Crystal; Space group; Case; Functional; Energy relative to the unstrained cell [meV/atom]; Mean in-plane stress, positive in tension [GPa]
SnS2; P21/c; -1% biaxial strain in the (100) plane; r2SCAN+D3(BJ); 0.855; -0.427